According to r2SCAN+rVV10, a full inhibitor layer of butylsilane (bound by SiH3(nBu) → SiC4H11* + ½ H2) on bare TiN(100) (1.78 nm² cell, 5.6 molecules per nm²) (remark: its electronic state is in doubt; the full layer is unfavourable at 200 °C and 100 Pa) has a largest opening diameter after removal of the most weakly bound molecule of 0.5 Å, an A_vdW/A_surface, with A_vdW the area covered by the molecules' van der Waals spheres of 1, a maximum opening diameter of 0.1 Å and a mean molecular height above the surface, measured to the topmost atom of 8.3 Å. According to r2SCAN+rVV10, a full inhibitor layer of octylphosphonic acid (bound by OctPO3H2 → PC8H18O3* + ½ H2) on bare (111) face of copper (5.4 molecules per nm² in a 1.48 nm² surface cell) has a largest opening diameter after removal of the most weakly bound molecule of 0.4 Å, an A_vdW/A_surface, with A_vdW the area covered by the molecules' van der Waals spheres of 1, a maximum opening diameter of 0.0 Å and a mean molecular height above the surface, measured to the topmost atom of 13.2 Å. At the r2SCAN+rVV10 level, a full inhibitor layer of hexanethiol (bound by HexSH → C6H13* + S* + ½ H2) on bare Mo(110) (1.54 nm² cell, 2.6 molecules per nm²) (remark: the first product reacted further; this form may be reached only by further steps) shows a largest opening diameter after removal of the most weakly bound molecule of 4.2 Å, an A_vdW/A_surface, with A_vdW the area covered by the molecules' van der Waals spheres of 0.91, a maximum opening diameter of 1.4 Å and a mean molecular height above the surface, measured to the topmost atom of 6.7 Å. According to r2SCAN+rVV10, a full inhibitor layer of CF3C2H4SH (bound by CF3C2H4SH + OH* → C3H4SF3* + H2O) on amorphous Al2O3 with 7.2×10¹⁴ OH/cm² (2.7 molecules per nm² in a 1.11 nm² surface cell) (remark: one patch of a glass that a learned potential made; the full layer is unfavourable at 200 °C and 100 Pa; the slab has a lower form) has a largest opening diameter after removal of the most weakly bound molecule of 4.8 Å, an A_vdW/A_surface, with A_vdW the area covered by the molecules' van der Waals spheres of 0.76, a maximum opening diameter of 3.6 Å and a mean molecular height above the surface, measured to the topmost atom of 3.8 Å.